Calculated properties

According to ωB97M(2) with measured sublimation enthalpies, the reaction Ru(CH2CHCHCH2)(PhEt)(g) + 8 H2O(g) → Ru(s) + PhEt(g) + 4 CO2(g) + 11 H2(g) (PhEt: ethylbenzene) (remark: the same calculation in ωB97M-V missed its lab check) has a ΔH_rxn(298 K) of 2.31 eV.
According to CCSD(T) with measured sublimation enthalpies, the reaction MoCp(CO)2(NO)(g) + 1/6 (CH3)3CNH2(g) → Mo(s) + 1/6 CH3C(CH2)CH3(g) + 11/8 CH2CHCCH(g) + 3/2 CO2(g) + 7/12 N2(g) has a ΔH_rxn(298 K) of 0.48 eV.
According to ωB97M(2) with measured sublimation enthalpies and rev-vdW-DF2's formation energy of the solid, the reaction Ti(N(CH3)2)3Cp(g) + 8 Al(CH3)2Cl(g) + 9/2 H2(g) → Al3Ti(s) + AlCp(g) + 4 Al(CH3)Cl2(g) + 3 CH3NCH2(g) + 12 CH4(g) (remark: the same calculation in ωB97M-V missed its lab check) has a ΔH_rxn(298 K) of -1.80 eV.
At the ωB97M(2) with measured sublimation enthalpies level, the reaction 1/2 [RhCl3]2(g) → Rh(s) + 3/2 Cl2(g) (remark: the same calculation in ωB97M-V missed its lab check) shows a ΔH_rxn(298 K) of 0.72 eV.
According to ωB97M(2) with measured sublimation enthalpies and rev-vdW-DF2's formation energy of the solid, the reaction 2 MoOCl4(g) + 7 SiH2Cl2(g) → MoSi2(s) + MoO2Cl2(g) + 5 SiCl4(g) + 7 H2(g) (remark: the same calculation in ωB97M-V missed its lab check) has a ΔH_rxn(298 K) of -7.12 eV.
At the ωB97M-V with measured sublimation enthalpies and rev-vdW-DF2's formation energy of the solid level, the overall reaction IrF6(g) + 8 Al(CH3)2Cl(g) = IrAl(s) + 4 Al(CH3)Cl2(g) + 3 Al(CH3)F2(g) + 9 CH3(g) (remark: this method missed its lab check) shows a ΔH_rxn(298 K) of -1.08 eV.
According to CCSD(T) with measured sublimation enthalpies and rev-vdW-DF2's formation energy of the solid, the net ALD reaction TiF4(g) + 4/3 Si3H8(g) → TiSi2(s) + 16/3 H2(g) + 2 SiF2(g) has a ΔH_rxn(298 K) of 0.29 eV.
According to CCSD(T) with measured sublimation enthalpies and rev-vdW-DF2's formation energy of the solid, the reaction TiCl4(g) + 5/2 [AlI3]2(g) + 7/2 H2(g) → TiAl(s) + 4 AlClI2(g) + 7 HI(g) has a ΔH_rxn(298 K) of 8.54 eV.
At the ωB97M-V with measured sublimation enthalpies and rev-vdW-DF2's formation energy of the solid level, the reaction IrF6(g) + 4/5 Si2H6(g) → IrSi(s) + 3/5 SiHF3(g) + 21/5 HF(g) (remark: this method missed its lab check) shows a ΔH_rxn(298 K) of -11.54 eV.
According to ωB97M(2) with measured sublimation enthalpies and rev-vdW-DF2's formation energy of the solid, the reaction Ni(acac)2(g) + 4 SiH2I2(g) → NiSi2(s) + 2 CH3C(O)CHCCH2(g) + 2 SiI2(g) + H2(g) + 2 H2O(g) + 4 HI(g) (acac: acetylacetonate) (remark: the same calculation in ωB97M-V missed its lab check) has a ΔH_rxn(298 K) of 7.79 eV.
According to ωB97M-V with measured sublimation enthalpies, the reaction [AlH(CH3)2]2(g) + 1/2 [NiCl2]2(g) → Ni(s) + Al(CH3)3(g) + Al(CH3)Cl2(g) + H2(g) (remark: this method missed its lab check) has a ΔH_rxn(298 K) of -2.24 eV.
At the ωB97M(2) with measured sublimation enthalpies and rev-vdW-DF2's formation energy of the solid level, the reaction Ru(C6H6)(chd)(g) + Al(CH3)3(g) + 3/14 H2(g) → RuAl(s) + chd(g) + 8/7 C6H6(g) + 15/7 CH4(g) (chd: 1,3-cyclohexadiene) (remark: the same calculation in ωB97M-V missed its lab check) shows a ΔH_rxn(298 K) of -2.38 eV.
According to CCSD(T) with measured sublimation enthalpies and rev-vdW-DF2's formation energy of the solid, the reaction 2 TaCl5(g) + 6 [Al(CH3)2Cl]2(g) → Ta2Al(s) + 11 Al(CH3)Cl2(g) + 13 CH3(g) has a ΔH_rxn(298 K) of 25.76 eV.
At the ωB97M-V with measured sublimation enthalpies and rev-vdW-DF2's formation energy of the solid level, the reaction Co(CO)3(NO)(g) + 9/2 SiH2Cl2(g) → CoSi2(s) + 5/2 SiCl2(g) + 3 CO(g) + 4 HCl(g) + NH3(g) + H2O(g) (remark: this method missed its lab check) shows a ΔH_rxn(298 K) of 1.61 eV.
According to ωB97M(2) with measured sublimation enthalpies, the reaction Ir(C2H4)2Cp(g) + 49/2 H2O2(g) → Ir(s) + 9 CO2(g) + 31 H2O(g) (remark: the same calculation in ωB97M-V missed its lab check) has a ΔH_rxn(298 K) of -81.73 eV.
According to CCSD(T) with measured sublimation enthalpies and rev-vdW-DF2's formation energy of the solid, the reaction 3 Ir(C2H4)2Cp(g) + 10 SiH3Cl(g) → Ir3Si5(s) + 3 CpH(g) + 5 SiCl2(g) + 6 C2H4(g) + 27/2 H2(g) has a ΔH_rxn(298 K) of 1.93 eV.
According to ωB97M-V with measured sublimation enthalpies and rev-vdW-DF2's formation energy of the solid, the reaction Ru(acac)3(g) + 15 SiHCl3(g) → RuSi(s) + 15/2 SiCl4(g) + 13/2 SiCl2(g) + 15/2 C2H2(g) + 7/2 H2(g) + 2 HCl(g) + 6 H2O(g) (acac: acetylacetonate) (remark: this method missed its lab check) has a ΔH_rxn(298 K) of 24.66 eV.
According to ωB97M(2) with measured sublimation enthalpies and rev-vdW-DF2's formation energy of the solid, the reaction 2 Co(EtCp)2(g) + 1/2 Si2Cl6(g) → Co2Si(s) + 23/6 cyclo[C(CHCH3)CHCHCHCH](g) + 7/12 C2H4(g) + 3 HCl(g) (remark: the same calculation in ωB97M-V missed its lab check) has a ΔH_rxn(298 K) of 7.44 eV.
According to ωB97M-V with measured sublimation enthalpies and rev-vdW-DF2's formation energy of the solid, the reaction 5/4 [Al(N(CH3)2)3]2(g) + NiCp(NO)(g) + 1/10 H2(g) → NiAl(s) + 1/2 Al(N(CH3)2)3(g) + AlCp(g) + 3/5 HN(CH3)2(g) + 27/5 CH3NCH2(g) + NH3(g) + H2O(g) (remark: this method missed its lab check) has a ΔH_rxn(298 K) of 5.17 eV.
According to ωB97M(2) with measured sublimation enthalpies and rev-vdW-DF2's formation energy of the solid, the reaction 4 Al(C2H5)3(g) + 2 Ti(CH3)Cl3(g) → TiAl2(s) + 2 Al(C2H5)2Cl(g) + TiCl4(g) + 9 C2H2(g) + 14 H2(g) (remark: the same calculation in ωB97M-V missed its lab check) has a ΔH_rxn(298 K) of 22.73 eV.
At the CCSD(T) with measured sublimation enthalpies and rev-vdW-DF2's formation energy of the solid level, the reaction 2 Ru(Me-amd)2(CO)2(g) + 9 SiH2Cl2(g) → Ru2Si3(s) + 6 SiHCl3(g) + 4 CH3NCCH2(g) + 4 HCN(g) + 4 CO(g) + 12 H2(g) (Me-amd: N,N'-dimethylacetamidinate) shows a ΔH_rxn(298 K) of 10.07 eV.
At the ωB97M-V with measured sublimation enthalpies and rev-vdW-DF2's formation energy of the solid level, the reaction WOF4(g) + 5 SiH2Cl2(g) → WSi2(s) + 2 SiF2(g) + SiO(g) + 10 HCl(g) (remark: this method missed its lab check) shows a ΔH_rxn(298 K) of 6.83 eV.
At the CCSD(T) with measured sublimation enthalpies and rev-vdW-DF2's formation energy of the solid level, the reaction Ni(CH2CHCH2)Cp(g) + SiH2Cl2(g) → NiSi(s) + 8/5 CpH(g) + 1/5 H2(g) + 2 HCl(g) shows a ΔH_rxn(298 K) of 0.43 eV.
According to ωB97M-V with measured sublimation enthalpies and rev-vdW-DF2's formation energy of the solid, the reaction 5 MoO2Br2(g) + 18 SiHCl3(g) + 18 H2(g) → Mo5Si3(s) + 5 SiBr2(g) + 10 SiO(g) + 54 HCl(g) (remark: this method missed its lab check) has a ΔH_rxn(298 K) of 47.13 eV.
According to ωB97M(2) with measured sublimation enthalpies and rev-vdW-DF2's formation energy of the solid, the reaction CoH(PF3)4(g) + SiCl4(g) + 3/2 H2(g) → CoSi(s) + 4 PF3(g) + 4 HCl(g) (remark: the same calculation in ωB97M-V missed its lab check) has a ΔH_rxn(298 K) of 5.82 eV.
According to ωB97M-V with measured sublimation enthalpies and rev-vdW-DF2's formation energy of the solid, the reaction 2 PtCl2(CO)2(g) + 2 SiH2I2(g) → Pt2Si(s) + SiCl4(g) + 4 CO(g) + 2 H2(g) + 2 I2(g) (remark: this method missed its lab check) has a ΔH_rxn(298 K) of -2.67 eV.
According to ωB97M(2) with measured sublimation enthalpies and rev-vdW-DF2's formation energy of the solid, the reaction Cu(hfac)2(g) + 2 Al(CH3CH(CH2)CH3)3(g) → CuAl2(s) + 3/2 CF3CHCHC(CF3)O(g) + 6 CH3C(CH2)CH3(g) + HCHO(g) + 3/2 CO(g) + 3 HF(g) (hfac: hexafluoroacetylacetonate) (remark: the same calculation in ωB97M-V missed its lab check) has a ΔH_rxn(298 K) of 3.15 eV.
According to ωB97M(2) with measured sublimation enthalpies and rev-vdW-DF2's formation energy of the solid, the reaction Ru(chd)(CO)3(g) + 8 Al(CH3)3(g) → RuAl6(s) + 2 AlH(CH3)2(g) + C6H6(g) + 3 CO(g) + 20 CH3(g) (chd: 1,3-cyclohexadiene) (remark: the same calculation in ωB97M-V missed its lab check) has a ΔH_rxn(298 K) of 35.87 eV.
At the CCSD(T) with measured sublimation enthalpies and rev-vdW-DF2's formation energy of the solid level, the reaction 3 Pt(MeCp)(CH3)3(g) + SiHCl3(g) → Pt3Si(s) + 3 cyclo[C(CH2)CHCHCHCH](g) + 2 C2H4(g) + 5 CH4(g) + 3 HCl(g) shows a ΔH_rxn(298 K) of -1.84 eV.